At the r2SCAN+rVV10 level, a top Ti atom (originally bonded to 4 O and 2 F) carrying 2 Me2amd (the surface has 2 F fewer; Me2amd = N,N'-dimethylacetamidinate) on fluorinated anatase TiO2(101) (10.3 F nm⁻²) (1.16 nm² cell) (remark: a state may be metastable) shows a Ti Bader charge of 2.30 e, a Q_Bader(ligands, total) of -0.55 e, an outward atomic displacement of Ti of 0.75 Å, a d_min(Ti–surface) of 1.96 Å and a N_b(Ti–surface), remaining of 4.